{"formula": "CoPt12Zn3", "sg": "P4/mmm, no. 123", "xc": "DFT (r2SCAN)", "volume [Å^3/atom]": 15}
{"formula": "ScMn11B", "sg": "P1", "xc": "DFT (r2SCAN)", "minimum manganese–boron bond distance d_min [Å]": 2.29, "minimum Mn–Mn interatomic distance [Å]": 2.32, "minimum scandium–manganese bond distance d_min [Å]": 2.98}
{"formula": "BaGa2MgZn2", "sg": "P-3m1, no. 164", "xc": "DFT (r2SCAN)", "average volume of barium atoms by Bader partitioning [Å3]": 29.3, "average volume of magnesium atoms by Bader partitioning [Å3]": 6.6, "average volume of zinc atoms by Bader partitioning [Å3]": 22.4, "average volume of gallium atoms by Bader partitioning [Å3]": 26.0}
{"formula": "Hf3Zr2", "sg": "Cmcm", "xc": "DFT (r2SCAN)", "reflectivity (450 nm) [%]": 59, "reflectivity (550 nm) [%]": 60, "reflectivity (633 nm) [%]": 57, "reflectivity (650 nm) [%]": 57}